Simulation summary

amorphous SiO2 with 4.1 OH per nm², reaction O-[C5H13O2Si]* + HfCp2Me2 → O-Hf(C5H5)2Me* + [C5H13O2Si]Me (HfCp2Me2 = bis(cyclopentadienyl)dimethylhafnium) at a full inhibitor layer of trimethoxy(propyl)silane (bound by Si(nPr)(OMe)3 + H* → SiC5H13O2* + CH4O; 2.8 per nm²), less one molecule per cell,, 1.45 nm² cell, gas at 10 Pa by transition-state theory on rev-vdW-DF2//r2SCAN+rVV10 (remark: not checked against measurements; a higher saddle may lie on the way; from a constrained structure, not a true saddle; one patch of a glass that a learned potential made; the slab has a lower form; with estimated vibrations) => log10 of the site-normalised net rate (s⁻¹) at 150 °C, parallel reactions not considered -24.7, log10 of the site-normalised net rate (s⁻¹) at 250 °C, parallel reactions not considered -20.6, log10 of the site-normalised net rate (s⁻¹) at 350 °C, parallel reactions not considered -17.7
β-Si3N4(0001) surface with OH and NH densities of 6.0 and 6.0 nm⁻², respectively, reaction O-H* + HfCp2Cl2 → O-Hf(C5H5)Cl2* + CpH (HfCp2Cl2 = dichlorobis(cyclopentadienyl)hafnium), 1.50 nm² supercell, gas pressure 10 Pa by transition-state theory on rev-vdW-DF2//r2SCAN+rVV10 (remark: this method missed its lab check on sticking probabilities; the slab has a lower form; with estimated vibrations) => log10 of the site-normalised net rate (s⁻¹) at 150 °C, parallel reactions not considered -12.6, log10 of the site-normalised net rate (s⁻¹) at 250 °C, parallel reactions not considered -10.4, log10 of the site-normalised net rate (s⁻¹) at 350 °C, parallel reactions not considered -8.9, log10 of the site-normalised net rate (s⁻¹) at 450 °C, parallel reactions not considered -7.7